Relaxed structures from a DFT study of Ge on Nb's site at the 1/2⟨111⟩ edge dislocation in Nb (Im-3m)

They can include metastable forms and reference structures, such as a clean host or a free molecule. Learned potentials proposed many of the starting structures, and made any amorphous part.

The defect in the dipole's cell (GeNb413), relaxed in PBEsol with the first 233 atoms held:
414
Lattice="32.6508 0 0 0.5205 27.8185 -2.6723 0 0 8.0168" pbc="T T T"
Nb 3.41 17.716 -1.375
Nb 6.192 17.789 -1.361
Nb 11.879 22.409 -1.353
Nb 14.924 26.809 -1.356
Nb 11.954 26.943 -1.353
Nb 9.033 27.004 -1.351
Nb 8.995 17.804 -1.336
Nb 11.789 17.762 -1.32
Nb 3.279 22.367 -1.34
Nb 6.155 22.422 -1.344
Nb 9.017 22.437 -1.348
Nb 3.171 26.859 -1.346
Nb 6.121 26.969 -1.348
Nb 3.302 5.685 -0.053
Nb 6.39 5.885 -0.086
Nb 30.233 0.993 -0.014
Nb 0.581 1.146 -0.026
Nb 15.481 1.141 0.003
Nb 3.584 1.307 -0.032
Nb 12.477 1.31 0.004
Nb 6.557 1.438 -0.029
Nb 9.505 1.443 -0.002
Nb 21.5 5.403 -0.008
Nb 24.36 5.384 -0.013
Nb 27.224 5.407 -0.016
Nb 18.624 5.462 0.002
Nb 30.104 5.469 -0.021
Nb 0.351 5.561 -0.037
Nb 15.724 5.557 0.021
Nb 12.765 5.692 0.037
Nb 16.091 10.279 -0.03
Nb 32.67 10.267 0.012
Nb 2.693 10.448 0
Nb 13.425 10.468 -0.014
Nb 5.356 10.669 -0.003
Nb 10.761 10.688 -0.009
Nb 8.059 10.792 -0.005
Nb 2.559 15.285 -0.034
Nb 13.566 15.306 0.016
Nb 5.293 15.411 -0.029
Nb 10.831 15.423 0.014
Nb 8.061 15.461 -0.008
Nb 5.227 20.105 -0.019
Nb 8.063 20.132 -0.009
Nb 10.899 20.116 -0.001
Nb 2.25 24.59 0.007
Nb 13.863 24.626 -0.031
Nb 5.172 24.683 -0.001
Nb 8.065 24.728 -0.011
Nb 10.952 24.707 -0.021
Nb 9.659 5.895 0.06
Nb 4.67 8.166 1.25
Nb 7.227 8.385 1.241
Nb 20.5 3.145 1.339
Nb 23.394 3.094 1.328
Nb 26.281 3.11 1.319
Nb 17.57 3.249 1.349
Nb 29.187 3.184 1.31
Nb 32.135 3.3 1.299
Nb 2.482 3.455 1.286
Nb 5.515 3.633 1.29
Nb 8.533 3.694 1.328
Nb 20.587 7.726 1.312
Nb 23.418 7.691 1.316
Nb 26.255 7.699 1.328
Nb 29.085 7.746 1.334
Nb 17.778 7.8 1.318
Nb 31.895 7.833 1.331
Nb 15.009 7.916 1.344
Nb 2.006 7.959 1.305
Nb 1.711 12.812 1.332
Nb 4.395 12.996 1.317
Nb 12.624 12.958 1.338
Nb 7.131 13.103 1.322
Nb 9.905 13.091 1.343
Nb 4.333 17.747 1.3
Nb 7.125 17.8 1.319
Nb 9.928 17.796 1.343
Nb 4.239 22.39 1.33
Nb 7.11 22.431 1.327
Nb 9.97 22.432 1.323
Nb 12.837 22.391 1.317
Nb 1.178 26.762 1.334
Nb 4.16 26.903 1.324
Nb 12.938 26.906 1.319
Nb 7.095 26.991 1.324
Nb 10.002 26.994 1.32
Nb 14.587 3.4 1.363
Nb 11.556 3.588 1.361
Nb 12.324 8.103 1.392
Nb 9.76 8.363 1.449
Nb 12.713 17.734 1.354
Nb 1.583 1.199 2.643
Nb 4.579 1.356 2.639
Nb 7.54 1.46 2.65
Nb 31.067 5.497 2.647
Nb 1.327 5.598 2.631
Nb 4.307 5.744 2.611
Nb 7.445 5.911 2.619
Nb 16.988 10.227 2.637
Nb 3.465 15.334 2.638
Nb 6.213 15.436 2.649
Nb 3.344 20.066 2.65
Nb 11.918 24.685 2.648
Nb 31.23 1.042 2.654
Nb 16.484 1.085 2.673
Nb 13.477 1.254 2.675
Nb 10.491 1.409 2.674
Nb 19.585 5.438 2.669
Nb 22.454 5.392 2.662
Nb 25.314 5.388 2.658
Nb 28.182 5.424 2.655
Nb 16.697 5.521 2.687
Nb 13.761 5.641 2.702
Nb 10.708 5.841 2.738
Nb 0.913 10.322 2.68
Nb 14.311 10.4 2.653
Nb 3.578 10.52 2.668
Nb 11.655 10.622 2.663
Nb 6.257 10.727 2.669
Nb 8.96 10.781 2.669
Nb 11.748 15.392 2.689
Nb 8.987 15.458 2.673
Nb 6.172 20.118 2.656
Nb 9.008 20.131 2.667
Nb 11.842 20.102 2.672
Nb 3.228 24.626 2.676
Nb 6.139 24.705 2.668
Nb 9.026 24.729 2.659
Nb 5.519 8.267 3.889
Nb 21.468 3.121 4.008
Nb 24.356 3.092 3.997
Nb 27.246 3.13 3.988
Nb 18.552 3.208 4.018
Nb 30.165 3.218 3.98
Nb 0.478 3.348 3.967
Nb 15.587 3.345 4.031
Nb 3.492 3.516 3.958
Nb 12.568 3.525 4.036
Nb 6.523 3.672 3.973
Nb 9.539 3.677 4.014
Nb 21.529 7.71 3.985
Nb 24.364 7.689 3.992
Nb 27.2 7.711 4.003
Nb 18.711 7.77 3.987
Nb 30.025 7.771 4.008
Nb 0.172 7.871 3.996
Nb 15.926 7.873 4.006
Nb 2.905 8.016 3.965
Nb 13.208 8.029 4.043
Nb 8.07 8.384 3.988
Nb 2.602 12.876 4
Nb 13.518 12.897 4.004
Nb 5.299 13.046 3.986
Nb 8.057 13.111 4.001
Nb 10.819 13.059 4.019
Nb 5.261 17.772 3.977
Nb 8.06 17.805 4
Nb 10.86 17.782 4.021
Nb 5.198 22.408 4.001
Nb 8.063 22.436 3.999
Nb 10.923 22.423 3.994
Nb 2.176 26.812 4.002
Nb 5.144 26.94 3.997
Nb 13.928 26.86 3.991
Nb 8.065 27.003 3.995
Nb 10.976 26.972 3.992
Nb 10.613 8.295 4.126
Nb 17.484 1.03 5.343
Nb 32.231 1.093 5.322
Nb 14.479 1.197 5.348
Nb 2.585 1.254 5.315
Nb 5.571 1.402 5.312
Nb 11.483 1.362 5.349
Nb 8.523 1.462 5.334
Nb 20.543 5.418 5.339
Nb 23.407 5.386 5.333
Nb 26.268 5.395 5.329
Nb 29.142 5.445 5.326
Nb 32.032 5.528 5.313
Nb 2.31 5.639 5.299
Nb 5.342 5.82 5.266
Nb 15.199 10.337 5.321
Nb 1.804 10.383 5.349
Nb 12.541 10.544 5.335
Nb 4.464 10.599 5.34
Nb 9.86 10.743 5.339
Nb 7.158 10.771 5.339
Nb 4.376 15.377 5.312
Nb 7.136 15.454 5.328
Nb 4.285 20.088 5.324
Nb 7.117 20.128 5.332
Nb 9.954 20.126 5.343
Nb 12.782 20.083 5.344
Nb 4.203 24.656 5.346
Nb 7.102 24.72 5.337
Nb 9.988 24.722 5.328
Nb 12.888 24.658 5.317
Nb 17.661 5.49 5.352
Nb 14.746 5.596 5.37
Nb 11.752 5.76 5.393
Nb 8.58 5.912 5.356
Nb 31.768 10.217 5.36
Nb 9.91 15.445 5.353
Nb 12.66 15.353 5.362
Nb 31.147 3.257 6.648
Nb 1.477 3.4 6.634
Nb 4.504 3.579 6.631
Nb 3.794 8.084 6.621
Nb 6.368 8.347 6.551
Nb 22.432 3.104 6.676
Nb 25.318 3.097 6.667
Nb 19.529 3.174 6.687
Nb 28.215 3.155 6.657
Nb 16.581 3.294 6.699
Nb 13.58 3.459 6.709
Nb 10.547 3.64 6.699
Nb 7.53 3.692 6.659
Nb 19.647 7.746 6.658
Nb 22.473 7.699 6.658
Nb 25.31 7.691 6.669
Nb 28.143 7.726 6.677
Nb 16.848 7.834 6.669
Nb 30.961 7.8 6.679
Nb 1.093 7.912 6.66
Nb 14.101 7.968 6.701
Nb 8.903 8.386 6.742
Nb 14.409 12.833 6.669
Nb 3.497 12.938 6.667
Nb 11.725 13.014 6.689
Nb 6.211 13.083 6.66
Nb 8.982 13.107 6.681
Nb 11.458 8.194 6.768
Nb 25.284 17.061 -1.357
Nb 27.979 17.233 -1.357
Nb 30.636 17.417 -1.371
Nb 0.67 17.584 -1.377
Nb 23.824 21.807 -1.355
Nb 20.625 22.093 -1.394
Nb 17.652 22.246 -1.38
Nb 14.752 22.342 -1.361
Nb 20.943 26.465 -1.366
Nb 17.935 26.644 -1.363
Nb 22.576 17.128 -1.339
Nb 19.92 17.319 -1.342
Nb 17.248 17.501 -1.331
Nb 14.544 17.655 -1.317
Nb 27.146 22.002 -1.299
Nb 30.141 22.17 -1.324
Nb 33.046 22.284 -1.335
Nb 23.897 26.335 -1.349
Nb 26.829 26.391 -1.325
Nb 29.816 26.552 -1.325
Nb 32.828 26.713 -1.334
Nb 21.829 19.615 -0.129
Nb 21.446 0.849 -0.005
Nb 24.352 0.808 -0.009
Nb 27.264 0.864 -0.009
Nb 18.487 0.978 -0.003
Nb 21.573 10.049 -0.036
Nb 24.371 10.02 -0.018
Nb 27.171 10.044 0.003
Nb 18.807 10.142 -0.04
Nb 29.943 10.134 0.014
Nb 24.379 14.724 -0.018
Nb 21.633 14.803 -0.027
Nb 27.129 14.79 -0.007
Nb 29.83 14.932 -0.017
Nb 18.937 14.953 -0.013
Nb 16.261 15.135 0.004
Nb 32.51 15.111 -0.028
Ge 24.386 19.302 -0.024
Nb 19.202 19.82 -0.037
Nb 29.569 19.791 0.007
Nb 32.257 19.931 -0.02
Nb 2.408 20.036 -0.025
Nb 16.513 19.959 -0.008
Nb 13.716 20.059 0.001
Nb 22.876 24.102 -0.043
Nb 25.88 24.089 0.019
Nb 19.829 24.32 -0.05
Nb 28.924 24.288 0.026
Nb 16.816 24.502 -0.043
Nb 31.939 24.465 0.019
Nb 26.946 19.592 0.099
Nb 20.693 12.448 1.297
Nb 23.449 12.37 1.307
Nb 26.22 12.388 1.331
Nb 28.972 12.478 1.341
Nb 17.981 12.591 1.305
Nb 31.68 12.632 1.339
Nb 15.302 12.771 1.319
Nb 23.48 17.07 1.323
Nb 26.191 17.114 1.304
Nb 20.79 17.256 1.324
Nb 28.851 17.295 1.31
Nb 18.136 17.442 1.342
Nb 31.526 17.474 1.302
Nb 1.579 17.631 1.293
Nb 24.917 21.805 1.318
Nb 21.608 22.023 1.269
Nb 18.618 22.201 1.296
Nb 1.359 22.311 1.335
Nb 15.716 22.316 1.308
Nb 24.867 26.331 1.332
Nb 21.932 26.411 1.309
Nb 27.816 26.44 1.35
Nb 18.938 26.588 1.307
Nb 30.817 26.606 1.344
Nb 15.924 26.758 1.313
Nb 15.455 17.609 1.352
Nb 28.129 22.066 1.367
Nb 31.107 22.215 1.352
Nb 22.721 19.508 2.462
Nb 22.502 10.033 2.64
Nb 19.722 10.1 2.632
Nb 0.756 15.171 2.642
Nb 20.13 19.752 2.614
Nb 0.543 19.97 2.647
Nb 20.849 24.244 2.629
Nb 17.818 24.443 2.626
Nb 14.841 24.592 2.639
Nb 22.419 0.822 2.667
Nb 25.317 0.813 2.662
Nb 19.48 0.928 2.667
Nb 28.246 0.902 2.662
Nb 25.305 10.019 2.661
Nb 28.099 10.067 2.68
Nb 30.858 10.172 2.686
Nb 22.529 14.723 2.658
Nb 25.298 14.733 2.655
Nb 28.04 14.817 2.663
Nb 19.829 14.893 2.655
Nb 30.725 14.992 2.65
Nb 17.151 15.073 2.671
Nb 14.468 15.253 2.684
Nb 25.244 19.409 2.725
Nb 27.779 19.646 2.726
Nb 30.442 19.842 2.673
Nb 17.416 19.924 2.665
Nb 14.65 20.03 2.673
Nb 23.881 24.087 2.652
Nb 26.886 24.152 2.687
Nb 29.929 24.351 2.699
Nb 32.93 24.509 2.686
Nb 22.734 21.914 3.941
Nb 21.608 12.41 3.973
Nb 24.374 12.362 3.99
Nb 27.143 12.402 4.009
Nb 18.879 12.538 3.974
Nb 29.88 12.524 4.013
Nb 16.192 12.709 3.986
Nb 32.575 12.691 4.009
Nb 24.382 17.033 3.99
Nb 21.702 17.181 3.991
Nb 27.066 17.164 3.992
Nb 19.03 17.383 4.007
Nb 29.742 17.357 3.98
Nb 32.42 17.533 3.969
Nb 16.355 17.558 4.021
Nb 2.491 17.675 3.967
Nb 13.632 17.696 4.027
Nb 26.013 21.898 4.044
Nb 19.625 22.147 3.965
Nb 29.131 22.118 4.024
Nb 32.084 22.248 4.012
Nb 2.32 22.342 4.004
Nb 16.677 22.281 3.977
Nb 13.794 22.369 3.987
Nb 22.914 26.365 3.988
Nb 25.85 26.353 4.012
Nb 19.939 26.53 3.978
Nb 28.818 26.498 4.022
Nb 16.929 26.702 3.984
Nb 31.824 26.66 4.013
Nb 23.533 19.414 5.243
Nb 23.386 0.811 5.338
Nb 26.287 0.835 5.334
Nb 20.466 0.885 5.338
Nb 29.235 0.947 5.332
Nb 23.437 10.02 5.32
Nb 26.24 10.031 5.342
Nb 20.647 10.072 5.306
Nb 17.894 10.182 5.307
Nb 23.459 14.737 5.325
Nb 26.23 14.713 5.322
Nb 20.723 14.833 5.32
Nb 28.936 14.874 5.33
Nb 18.044 15.014 5.338
Nb 31.619 15.05 5.319
Nb 1.654 15.231 5.312
Nb 20.999 19.677 5.262
Nb 18.33 19.871 5.314
Nb 31.354 19.895 5.323
Nb 1.471 20.005 5.318
Nb 15.577 19.997 5.343
Nb 24.873 24.08 5.34
Nb 21.867 24.173 5.306
Nb 18.824 24.386 5.294
Nb 15.827 24.548 5.306
Nb 29.026 10.094 5.357
Nb 15.365 15.195 5.353
Nb 28.643 19.724 5.375
Nb 27.905 24.217 5.364
Nb 30.937 24.407 5.366
Nb 1.269 24.554 5.353
Nb 26.053 19.491 5.52
Nb 22.529 12.393 6.649
Nb 19.783 12.491 6.645
Nb 25.299 12.367 6.672
Nb 28.06 12.438 6.686
Nb 17.084 12.65 6.654
Nb 30.781 12.574 6.685
Nb 0.816 12.753 6.68

The defect in the dipole's cell (GeNb413), relaxed in PBEsol with the first 234 atoms held:
414
Lattice="32.6508 0 0 0.5205 27.8185 -2.6723 0 0 8.0168" pbc="T T T"
Nb 6.192 17.789 -1.361
Nb 11.879 22.409 -1.353
Nb 14.924 26.809 -1.356
Nb 11.954 26.943 -1.353
Nb 9.033 27.004 -1.351
Nb 8.995 17.804 -1.336
Nb 11.789 17.762 -1.32
Nb 6.155 22.422 -1.344
Nb 9.017 22.437 -1.348
Nb 3.171 26.859 -1.346
Nb 6.121 26.969 -1.348
Nb 3.302 5.685 -0.053
Nb 6.39 5.885 -0.086
Nb 18.482 0.978 -0.004
Nb 0.581 1.146 -0.026
Nb 15.481 1.141 0.003
Nb 3.584 1.307 -0.032
Nb 12.477 1.31 0.004
Nb 6.557 1.438 -0.029
Nb 9.505 1.443 -0.002
Nb 21.5 5.403 -0.008
Nb 24.36 5.384 -0.013
Nb 27.224 5.407 -0.016
Nb 18.624 5.462 0.002
Nb 30.104 5.469 -0.021
Nb 0.351 5.561 -0.037
Nb 15.724 5.557 0.021
Nb 12.765 5.692 0.037
Nb 16.091 10.279 -0.03
Nb 32.67 10.267 0.012
Nb 2.693 10.448 0
Nb 13.425 10.468 -0.014
Nb 5.356 10.669 -0.003
Nb 10.761 10.688 -0.009
Nb 8.059 10.792 -0.005
Nb 13.566 15.306 0.016
Nb 5.293 15.411 -0.029
Nb 10.831 15.423 0.014
Nb 8.061 15.461 -0.008
Nb 5.227 20.105 -0.019
Nb 8.063 20.132 -0.009
Nb 10.899 20.116 -0.001
Nb 13.72 20.061 -0.001
Nb 13.863 24.626 -0.031
Nb 5.172 24.683 -0.001
Nb 8.065 24.728 -0.011
Nb 10.952 24.707 -0.021
Nb 9.659 5.895 0.06
Nb 4.67 8.166 1.25
Nb 7.227 8.385 1.241
Nb 20.5 3.145 1.339
Nb 23.394 3.094 1.328
Nb 26.281 3.11 1.319
Nb 17.57 3.249 1.349
Nb 29.187 3.184 1.31
Nb 32.135 3.3 1.299
Nb 2.482 3.455 1.286
Nb 5.515 3.633 1.29
Nb 8.533 3.694 1.328
Nb 20.587 7.726 1.312
Nb 23.418 7.691 1.316
Nb 26.255 7.699 1.328
Nb 29.085 7.746 1.334
Nb 17.778 7.8 1.318
Nb 31.895 7.833 1.331
Nb 15.009 7.916 1.344
Nb 2.006 7.959 1.305
Nb 15.299 12.77 1.318
Nb 4.395 12.996 1.317
Nb 12.624 12.958 1.338
Nb 7.131 13.103 1.322
Nb 9.905 13.091 1.343
Nb 4.333 17.747 1.3
Nb 7.125 17.8 1.319
Nb 9.928 17.796 1.343
Nb 4.239 22.39 1.33
Nb 7.11 22.431 1.327
Nb 9.97 22.432 1.323
Nb 12.837 22.391 1.317
Nb 1.178 26.762 1.334
Nb 15.924 26.755 1.314
Nb 4.16 26.903 1.324
Nb 12.938 26.906 1.319
Nb 7.095 26.991 1.324
Nb 10.002 26.994 1.32
Nb 14.587 3.4 1.363
Nb 11.556 3.588 1.361
Nb 12.324 8.103 1.392
Nb 9.76 8.363 1.449
Nb 12.713 17.734 1.354
Nb 1.583 1.199 2.643
Nb 4.579 1.356 2.639
Nb 7.54 1.46 2.65
Nb 31.067 5.497 2.647
Nb 1.327 5.598 2.631
Nb 4.307 5.744 2.611
Nb 7.445 5.911 2.619
Nb 16.988 10.227 2.637
Nb 3.465 15.334 2.638
Nb 6.213 15.436 2.649
Nb 14.843 24.587 2.638
Nb 11.918 24.685 2.648
Nb 31.23 1.042 2.654
Nb 16.484 1.085 2.673
Nb 13.477 1.254 2.675
Nb 10.491 1.409 2.674
Nb 19.585 5.438 2.669
Nb 22.454 5.392 2.662
Nb 25.314 5.388 2.658
Nb 28.182 5.424 2.655
Nb 16.697 5.521 2.687
Nb 13.761 5.641 2.702
Nb 10.708 5.841 2.738
Nb 0.913 10.322 2.68
Nb 14.311 10.4 2.653
Nb 3.578 10.52 2.668
Nb 11.655 10.622 2.663
Nb 6.257 10.727 2.669
Nb 8.96 10.781 2.669
Nb 14.467 15.253 2.684
Nb 11.748 15.392 2.689
Nb 8.987 15.458 2.673
Nb 6.172 20.118 2.656
Nb 9.008 20.131 2.667
Nb 11.842 20.102 2.672
Nb 3.228 24.626 2.676
Nb 6.139 24.705 2.668
Nb 9.026 24.729 2.659
Nb 5.519 8.267 3.889
Nb 21.468 3.121 4.008
Nb 24.356 3.092 3.997
Nb 27.246 3.13 3.988
Nb 18.552 3.208 4.018
Nb 30.165 3.218 3.98
Nb 0.478 3.348 3.967
Nb 15.587 3.345 4.031
Nb 3.492 3.516 3.958
Nb 12.568 3.525 4.036
Nb 6.523 3.672 3.973
Nb 9.539 3.677 4.014
Nb 21.529 7.71 3.985
Nb 24.364 7.689 3.992
Nb 27.2 7.711 4.003
Nb 18.711 7.77 3.987
Nb 30.025 7.771 4.008
Nb 0.172 7.871 3.996
Nb 15.926 7.873 4.006
Nb 2.905 8.016 3.965
Nb 13.208 8.029 4.043
Nb 8.07 8.384 3.988
Nb 2.602 12.876 4
Nb 13.518 12.897 4.004
Nb 5.299 13.046 3.986
Nb 8.057 13.111 4.001
Nb 10.819 13.059 4.019
Nb 13.632 17.699 4.026
Nb 5.261 17.772 3.977
Nb 8.06 17.805 4
Nb 10.86 17.782 4.021
Nb 5.198 22.408 4.001
Nb 8.063 22.436 3.999
Nb 10.923 22.423 3.994
Nb 13.797 22.369 3.985
Nb 2.176 26.812 4.002
Nb 5.144 26.94 3.997
Nb 13.928 26.86 3.991
Nb 8.065 27.003 3.995
Nb 10.976 26.972 3.992
Nb 10.613 8.295 4.126
Nb 17.484 1.03 5.343
Nb 32.231 1.093 5.322
Nb 14.479 1.197 5.348
Nb 2.585 1.254 5.315
Nb 5.571 1.402 5.312
Nb 11.483 1.362 5.349
Nb 8.523 1.462 5.334
Nb 20.543 5.418 5.339
Nb 23.407 5.386 5.333
Nb 26.268 5.395 5.329
Nb 29.142 5.445 5.326
Nb 32.032 5.528 5.313
Nb 2.31 5.639 5.299
Nb 5.342 5.82 5.266
Nb 17.893 10.18 5.306
Nb 15.199 10.337 5.321
Nb 1.804 10.383 5.349
Nb 12.541 10.544 5.335
Nb 4.464 10.599 5.34
Nb 9.86 10.743 5.339
Nb 7.158 10.771 5.339
Nb 4.376 15.377 5.312
Nb 7.136 15.454 5.328
Nb 4.285 20.088 5.324
Nb 7.117 20.128 5.332
Nb 9.954 20.126 5.343
Nb 12.782 20.083 5.344
Nb 4.203 24.656 5.346
Nb 7.102 24.72 5.337
Nb 9.988 24.722 5.328
Nb 12.888 24.658 5.317
Nb 17.661 5.49 5.352
Nb 14.746 5.596 5.37
Nb 11.752 5.76 5.393
Nb 8.58 5.912 5.356
Nb 9.91 15.445 5.353
Nb 12.66 15.353 5.362
Nb 31.147 3.257 6.648
Nb 1.477 3.4 6.634
Nb 4.504 3.579 6.631
Nb 3.794 8.084 6.621
Nb 6.368 8.347 6.551
Nb 22.432 3.104 6.676
Nb 25.318 3.097 6.667
Nb 19.529 3.174 6.687
Nb 28.215 3.155 6.657
Nb 16.581 3.294 6.699
Nb 13.58 3.459 6.709
Nb 10.547 3.64 6.699
Nb 7.53 3.692 6.659
Nb 19.647 7.746 6.658
Nb 22.473 7.699 6.658
Nb 25.31 7.691 6.669
Nb 28.143 7.726 6.677
Nb 16.848 7.834 6.669
Nb 30.961 7.8 6.679
Nb 1.093 7.912 6.66
Nb 14.101 7.968 6.701
Nb 8.903 8.386 6.742
Nb 14.409 12.833 6.669
Nb 3.497 12.938 6.667
Nb 11.725 13.014 6.689
Nb 6.211 13.083 6.66
Nb 8.982 13.107 6.681
Nb 11.458 8.194 6.768
Nb 25.295 17.038 -1.351
Nb 22.614 17.146 -1.359
Nb 27.976 17.203 -1.353
Nb 30.647 17.411 -1.367
Nb 0.678 17.583 -1.377
Nb 3.412 17.714 -1.377
Nb 23.733 21.888 -1.389
Nb 20.601 22.1 -1.385
Nb 17.644 22.239 -1.372
Nb 14.755 22.34 -1.362
Nb 23.897 26.347 -1.359
Nb 20.93 26.484 -1.37
Nb 17.925 26.649 -1.363
Nb 19.932 17.327 -1.343
Nb 17.259 17.506 -1.328
Nb 14.55 17.656 -1.319
Nb 27.01 21.932 -1.291
Nb 30.103 22.161 -1.322
Nb 33.048 22.287 -1.335
Nb 3.28 22.371 -1.342
Nb 26.833 26.374 -1.335
Nb 29.809 26.542 -1.326
Nb 32.82 26.71 -1.335
Nb 24.42 19.416 -0.059
Nb 21.883 19.61 -0.105
Nb 19.815 24.335 -0.053
Nb 24.359 0.808 -0.012
Nb 21.448 0.855 -0.01
Nb 27.265 0.859 -0.015
Nb 30.226 0.989 -0.017
Nb 21.572 10.05 -0.035
Nb 24.368 10.017 -0.017
Nb 27.169 10.045 0.005
Nb 18.806 10.141 -0.038
Nb 29.945 10.127 0.015
Nb 24.376 14.73 -0.015
Nb 27.143 14.738 -0.017
Nb 21.63 14.796 -0.025
Nb 29.84 14.922 -0.015
Nb 18.942 14.959 -0.01
Nb 16.264 15.138 0.003
Nb 32.518 15.105 -0.027
Nb 2.56 15.284 -0.034
Nb 19.243 19.819 -0.04
Nb 29.554 19.777 0.021
Nb 32.281 19.939 -0.025
Nb 2.409 20.04 -0.028
Nb 16.507 19.956 -0.006
Nb 22.857 24.141 -0.034
Nb 25.863 24.095 0.001
Nb 28.894 24.26 0.021
Nb 16.811 24.5 -0.043
Nb 31.923 24.454 0.019
Nb 2.248 24.594 0.005
Nb 26.952 19.527 0.175
Nb 23.447 12.379 1.312
Nb 26.218 12.379 1.337
Nb 20.692 12.454 1.303
Nb 28.971 12.472 1.346
Nb 17.981 12.595 1.306
Nb 31.681 12.627 1.341
Nb 1.71 12.812 1.333
Nb 23.483 17.098 1.329
Nb 26.196 17.085 1.313
Nb 20.823 17.263 1.327
Nb 28.886 17.282 1.316
Nb 18.152 17.446 1.338
Nb 31.542 17.47 1.3
Nb 1.583 17.631 1.294
Nb 21.615 22.041 1.269
Nb 18.624 22.203 1.288
Nb 31.108 22.211 1.346
Nb 1.358 22.32 1.334
Nb 15.715 22.307 1.306
Nb 24.88 26.332 1.322
Nb 21.931 26.427 1.303
Nb 27.816 26.424 1.344
Nb 18.932 26.592 1.307
Nb 30.811 26.599 1.343
Nb 15.457 17.609 1.352
Nb 24.849 21.812 1.351
Nb 28.121 22.038 1.377
Nb 22.73 19.567 2.529
Nb 22.501 10.033 2.641
Nb 19.723 10.107 2.633
Nb 22.543 14.774 2.648
Nb 0.759 15.167 2.642
Nb 20.117 19.765 2.625
Nb 0.539 19.973 2.65
Nb 3.348 20.066 2.647
Nb 23.86 24.086 2.633
Nb 20.82 24.271 2.62
Nb 17.803 24.453 2.625
Nb 22.423 0.828 2.663
Nb 25.325 0.816 2.658
Nb 19.478 0.934 2.666
Nb 28.246 0.896 2.66
Nb 25.302 10.023 2.663
Nb 28.098 10.065 2.682
Nb 30.858 10.173 2.688
Nb 25.296 14.728 2.66
Nb 28.038 14.824 2.668
Nb 19.838 14.902 2.657
Nb 30.731 14.984 2.654
Nb 17.158 15.079 2.671
Ge 25.294 19.308 2.688
Nb 30.488 19.843 2.674
Nb 17.442 19.915 2.659
Nb 14.651 20.028 2.671
Nb 26.864 24.112 2.695
Nb 29.914 24.334 2.697
Nb 32.924 24.51 2.687
Nb 27.848 19.642 2.761
Nb 22.587 21.988 3.945
Nb 21.605 12.419 3.974
Nb 24.369 12.365 3.989
Nb 27.138 12.407 4.011
Nb 18.88 12.541 3.976
Nb 29.88 12.519 4.017
Nb 16.194 12.712 3.987
Nb 32.577 12.688 4.011
Nb 24.393 17.055 3.992
Nb 27.097 17.149 3.975
Nb 21.698 17.208 3.993
Nb 29.756 17.348 3.982
Nb 19.039 17.387 4.01
Nb 32.435 17.527 3.973
Nb 16.363 17.56 4.019
Nb 2.496 17.675 3.965
Nb 25.927 21.812 4.021
Nb 29.109 22.111 4.037
Nb 19.588 22.158 3.963
Nb 2.321 22.345 4.004
Nb 16.68 22.278 3.975
Nb 32.076 22.256 4.022
Nb 25.849 26.34 4.003
Nb 22.918 26.381 3.978
Nb 19.933 26.54 3.977
Nb 28.805 26.477 4.018
Nb 16.921 26.706 3.983
Nb 31.813 26.655 4.012
Nb 23.622 19.481 5.136
Nb 23.394 0.81 5.335
Nb 26.293 0.829 5.33
Nb 20.465 0.891 5.336
Nb 29.232 0.939 5.33
Nb 23.433 10.024 5.32
Nb 26.236 10.027 5.342
Nb 20.643 10.072 5.307
Nb 23.443 14.706 5.336
Nb 26.215 14.746 5.333
Nb 20.732 14.848 5.325
Nb 28.946 14.858 5.336
Nb 18.048 15.018 5.339
Nb 31.625 15.047 5.322
Nb 1.658 15.227 5.313
Nb 21.037 19.694 5.268
Nb 18.339 19.876 5.329
Nb 31.362 19.891 5.34
Nb 1.478 20.009 5.318
Nb 15.584 19.993 5.341
Nb 24.868 24.081 5.33
Nb 21.838 24.202 5.302
Nb 18.805 24.393 5.295
Nb 15.822 24.548 5.307
Nb 29.022 10.094 5.357
Nb 31.767 10.217 5.359
Nb 15.368 15.199 5.351
Nb 26.139 19.421 5.434
Nb 28.676 19.705 5.387
Nb 27.876 24.187 5.362
Nb 30.918 24.399 5.368
Nb 1.262 24.554 5.354
Nb 19.783 12.495 6.647
Nb 22.524 12.388 6.652
Nb 25.294 12.365 6.672
Nb 28.057 12.429 6.688
Nb 30.784 12.57 6.688
Nb 0.819 12.749 6.68
Nb 17.086 12.652 6.655
